Calculated properties

We ran r2SCAN on CdCr5S8 in I-4m2 and found that its crystallographic density D<sub>x</sub> is 3.97 g/cm3, its energy relative to the most stable decomposition products is 21 meV per atom and its cohesive energy (E<sub>coh</sub>) is 4.00 eV/atom.

When rhombohedral Ba2AsBr in R-3m, #166 is calculated with r²SCAN+rVV10, the crystallographic density D<sub>x</sub> is 4.69 g/cm3, the energy relative to the most stable decomposition products is -45 meV per atom and the cohesive energy (E<sub>coh</sub>) is 4.14 eV/atom.

We ran PBE on Ag4Sn3Se5 in R-3m and found that its crystallographic density D<sub>x</sub> is 6.55 g/cm3, its energy relative to the most stable decomposition products is 35 meV per atom and its cohesive energy (E<sub>coh</sub>) is 2.96 eV/atom.

We ran r²SCAN+rVV10 on CsCaI<sub>2</sub>Cl in P4/mmm and found that its crystallographic density D<sub>x</sub> is 3.79 g/cm3, its energy relative to the most stable decomposition products is 28 meV per atom and its cohesive energy (E<sub>coh</sub>) is 3.55 eV/atom.

When NbSeI<sub>3</sub> in C2/c is calculated with r²SCAN+D4, the crystallographic density D<sub>x</sub> is 5.29 g/cm3 and the energy relative to the most stable decomposition products is 2 meV per atom.

We ran r²SCAN+rVV10 on KNi<sub>2</sub>BeAs in I4/mmm and found that its crystallographic density D<sub>x</sub> is 4.27 g/cm3, its energy relative to the most stable decomposition products is 67 meV per atom, its cohesive energy (E<sub>coh</sub>) is 3.92 eV/atom and its density of states at the Fermi level is 0.38 per eV per atom.

When Ba<sub>2</sub>SrSi<sub>3</sub>O<sub>9</sub> in P6<sub>3</sub>/m is calculated with r2SCAN, the crystallographic density D<sub>x</sub> is 4.11 g/cm3, the energy relative to the most stable decomposition products is 62 meV per atom and the cohesive energy (E<sub>coh</sub>) is 6.22 eV/atom.

When SrIr<sub>3</sub>B<sub>2</sub> in P6/mmm is calculated with r2SCAN, the crystallographic density D<sub>x</sub> is 13.86 g/cm3, the energy relative to the most stable decomposition products is 34 meV per atom, the cohesive energy (E<sub>coh</sub>) is 6.50 eV/atom and the density of states at the Fermi level is 0.16 per eV per atom.

We ran r²SCAN+rVV10 on FeCl2 in P31m and found that its crystallographic density D<sub>x</sub> is 3.44 g/cm3 and its cohesive energy (E<sub>coh</sub>) is 3.66 eV/atom. Experiment gives FeCl2 (R-3m) a cohesive energy of 234 kcal/mol, or 3.38 eV per atom (298 K). Experiment gives FeCl2 (lawrencite, R-3m) a density of 3.162 g/cm³.

We ran r²SCAN+rVV10 on Ga<sub>2</sub>HfS<sub>4</sub> in P6<sub>3</sub>/mmc and found that its crystallographic density D<sub>x</sub> is 4.83 g/cm3, its energy relative to the most stable decomposition products is 1 meV per atom and its cohesive energy (E<sub>coh</sub>) is 4.79 eV/atom.

We ran r²SCAN+rVV10 on YCuMgS<sub>3</sub> in Cmcm and found that its crystallographic density D<sub>x</sub> is 4.23 g/cm3, its energy relative to the most stable decomposition products is 54 meV per atom and its cohesive energy (E<sub>coh</sub>) is 4.85 eV/atom.

When GeAs2Te4 in R-3m is calculated with vdW-DF3-opt2, the crystallographic density D<sub>x</sub> is 6.28 g/cm3 and the energy relative to the most stable decomposition products is 5 meV per atom. In experiments on it, the density is 6.26 g/cm³ (trigonal, X-ray density).

We ran r²SCAN+U on trivanadium heptoxide (V<sub>3</sub>O<sub>7</sub>) in P6<sub>3</sub>/m and found that its crystallographic density D<sub>x</sub> is 2.84 g/cm3, its energy relative to the most stable decomposition products is 46 meV per atom and its density of states at the Fermi level is 0.15 per eV per atom. Experimentally, V3O7 (C2/c) has a density of 3.46 g/cm³ (single crystal, macroscopic density).

We ran r²SCAN+rVV10 on La<sub>2</sub>CuRhO<sub>6</sub> in R-3 and found that its crystallographic density D<sub>x</sub> is 7.49 g/cm3, its energy relative to the most stable decomposition products is 11 meV per atom and its cohesive energy (E<sub>coh</sub>) is 5.93 eV/atom.

We ran PBEsol on BaBeSi2Te6 in P1 and found that its crystallographic density D<sub>x</sub> is 5.27 g/cm3.

We ran r²SCAN+rVV10 on TlGeBr<sub>3</sub> in Pnma and found that its crystallographic density D<sub>x</sub> is 5.60 g/cm3, its energy relative to the most stable decomposition products is 24 meV per atom and its cohesive energy (E<sub>coh</sub>) is 2.90 eV/atom.

We ran r2SCAN on YCuTe<sub>2</sub> in P-3m1 and found that its crystallographic density D<sub>x</sub> is 6.00 g/cm3 and its cohesive energy (E<sub>coh</sub>) is 4.17 eV/atom.

When Lu<sub>2</sub>USc<sub>2</sub>Pt<sub>5</sub> in Cmcm is calculated with r2SCAN, the crystallographic density D<sub>x</sub> is 13.57 g/cm3, the energy relative to the most stable decomposition products is 15 meV per atom, the cohesive energy (E<sub>coh</sub>) is 6.29 eV/atom and the density of states at the Fermi level is 0.64 per eV per atom.

We ran r2SCAN on ZrFe<sub>2</sub>Si<sub>2</sub> in I4/mmm and found that its crystallographic density D<sub>x</sub> is 6.03 g/cm3, its energy relative to the most stable decomposition products is -22 meV per atom, its cohesive energy (E<sub>coh</sub>) is 5.43 eV/atom and its density of states at the Fermi level is 0.26 per eV per atom.

When Sr<sub>4</sub>Cu<sub>5</sub>O<sub>10</sub> in P-1 is calculated with r²SCAN+rVV10, the crystallographic density D<sub>x</sub> is 5.30 g/cm3, the energy relative to the most stable decomposition products is 23 meV per atom and the cohesive energy (E<sub>coh</sub>) is 4.79 eV/atom.

When rubidium tetrafluoroborate (RbBF<sub>4</sub>) in F-43m is calculated with r2SCAN, the crystallographic density D<sub>x</sub> is 2.60 g/cm3 and the cohesive energy (E<sub>coh</sub>) is 4.91 eV/atom.

We ran r2SCAN on orthorhombic NdNiO<sub>3</sub> and found that its crystallographic density D<sub>x</sub> is 7.56 g/cm3, its energy relative to the most stable decomposition products is -68 meV per atom and its density of states at the Fermi level is 0.11 per eV per atom.

We ran r2SCAN on Rb3CrS4 in Fmm2 and found that its crystallographic density D<sub>x</sub> is 2.91 g/cm3, its cohesive energy (E<sub>coh</sub>) is 3.30 eV/atom and its density of states at the Fermi level is 0.50 per eV per atom.

We ran r2SCAN on PtSnF<sub>6</sub> in R-3 and found that its crystallographic density D<sub>x</sub> is 6.19 g/cm3, its energy relative to the most stable decomposition products is 80 meV per atom and its cohesive energy (E<sub>coh</sub>) is 3.79 eV/atom.

When SrFeO(BO<sub>3</sub>) in P-6 is calculated with r2SCAN, the crystallographic density D<sub>x</sub> is 4.31 g/cm3, the energy relative to the most stable decomposition products is 22 meV per atom and the cohesive energy (E<sub>coh</sub>) is 5.96 eV/atom.

We ran r2SCAN on Mn<sub>3</sub>Co<sub>6</sub>Ge<sub>2</sub>Si in P-3m1 and found that its crystallographic density D<sub>x</sub> is 8.49 g/cm3, its energy relative to the most stable decomposition products is 2 meV per atom, its cohesive energy (E<sub>coh</sub>) is 4.55 eV/atom and its density of states at the Fermi level is 0.29 per eV per atom.

When Cs<sub>2</sub>Ba<sub>4</sub>I<sub>9</sub> in P-1 is calculated with r²SCAN+rVV10, the crystallographic density D<sub>x</sub> is 4.61 g/cm3, the energy relative to the most stable decomposition products is 28 meV per atom and the cohesive energy (E<sub>coh</sub>) is 3.48 eV/atom.

We ran r2SCAN on W<sub>4</sub>B<sub>2</sub>C<sub>3</sub> in R-3m and found that its crystallographic density D<sub>x</sub> is 14.65 g/cm3, its energy relative to the most stable decomposition products is 50 meV per atom, its cohesive energy (E<sub>coh</sub>) is 7.65 eV/atom and its density of states at the Fermi level is 0.16 per eV per atom.

We ran PBE on Zr<sub>5</sub>Sn<sub>2</sub>S<sub>12</sub> in P-3m1 and found that its crystallographic density D<sub>x</sub> is 3.36 g/cm3, its energy relative to the most stable decomposition products is 32 meV per atom and its cohesive energy (E<sub>coh</sub>) is 5.20 eV/atom.

When cesium hexafluorotitanate (Cs<sub>2</sub>TiF<sub>6</sub>) in Fm-3m is calculated with r2SCAN, the crystallographic density D<sub>x</sub> is 3.85 g/cm3 and the cohesive energy (E<sub>coh</sub>) is 4.80 eV/atom. In experiments on Cs2TiF6 (P-3m1), the density is 4.1 g/cm³.

We ran r²SCAN+rVV10 on Pt<sub>2</sub>HgPo<sub>3</sub> in P-3m1 and found that its crystallographic density D<sub>x</sub> is 12.70 g/cm3, its energy relative to the most stable decomposition products is 8 meV per atom, its cohesive energy (E<sub>coh</sub>) is 3.63 eV/atom and its density of states at the Fermi level is 0.22 per eV per atom.

When BaSb2 in P21/m is calculated with r²SCAN+rVV10, the crystallographic density D<sub>x</sub> is 5.97 g/cm3, the energy relative to the most stable decomposition products is -8 meV per atom, the cohesive energy (E<sub>coh</sub>) is 3.51 eV/atom and the density of states at the Fermi level is 0.09 per eV per atom.